Calculated properties

With r2SCAN+rVV10, we obtain for zirconium titanium selenide (ZrTi$_{3}$Se$_{8}$) (R$\bar{3}$m) a mean Bader basin volume V$_{Bader}$ of Zr of 12.9 Å3, a mean Bader basin volume V$_{Bader}$ of Ti of 9.6 Å3 and a mean Bader basin volume V$_{Bader}$ of Se of 30.3 Å3. Calculations on manganese palladium antimonide (MnPd$_{4}$Sb) (C2/m) with r2SCAN meta-GGA yield a mean Bader basin volume V$_{Bader}$ of Mn of 11.1 Å3, a mean Bader basin volume V$_{Bader}$ of Pd of 16.5 Å3 and a mean Bader basin volume V$_{Bader}$ of Sb of 17.8 Å3.